Calculated properties

decomposition of adsorbed SiH₃CH₃ to adsorbed CH₃ and SiH₃ over Co/Si-terminated CoSi(100) with 13.7 preadsorbed silicon atoms per square nanometer, slab area 1.17 × 10⁻¹⁴ cm² per cell; RPBE//rev-vdW-DF2; reverse activation barrier from the separately adsorbed products: 3.33 eV; energy of the transition state relative to the gas-phase reactant: 2.20 eV
sinoite (Si₂N₂O), Bi_Si, spin-1/2 center with charge -2 and roughly C1 symmetry; DD-PBE0 on HSE06 geometries (remark: this charge is never the stable one); net spin on all the Bi atoms: 0.55 electrons; net spin on all the N atoms: 0.31 electrons; net spin on all the O atoms: 0.10 electrons; net spin on all the Si atoms: 0.04 electrons